Computed values

The (Ca_Al + S_N) complex in aluminium nitride (AlN) (charge +1, spin 1/2, about Cs symmetry, nucleus: N with 3 Al at 1.83 to 1.85 Å and 1 Ca at 2.16 Å, 3.78 Å from the atom with the most spin, mean of 2 alike) was studied in DD-PBE0 on HSE06 geometries, where its isotropic hyperfine parameter A_iso of ¹⁴N equals 0.68 MHz, its axial part b of the ¹⁴N hyperfine interaction (A∥ = a_iso + 2b) equals 1.18 MHz, its e²Qq/h (¹⁴N) equals -1.16 MHz and its Voronoi spin population of the atom equals 0.022 electrons.
Within r²SCAN on HSE06 geometries, the (C_O + N_O) complex in ordered Hf₀.₅Zr₀.₅O₂ [Pc] (polar orthorhombic phase, Hf and Zr in alternate (001) planes, charge 0, spin 1/2, on the O site with 2 Hf and 2 Zr at a mean 2.19 Å and the O site with 2 Hf and 2 Zr at a mean 2.19 Å, about C1 symmetry, nucleus: N with 1 C at 1.43 Å, 2 Zr at 2.15 to 2.17 Å and 2 Hf at 2.41 to 2.56 Å, part of the defect, 1.43 Å from the atom with the most spin) (remark: in a test radical the isotropic part was over 25% off the all-electron value) is found to have an isotropic hyperfine parameter A_iso of ¹⁴N of 8.60 MHz and an axial part b of the ¹⁴N hyperfine interaction (A∥ = a_iso + 2b) of 7.38 MHz.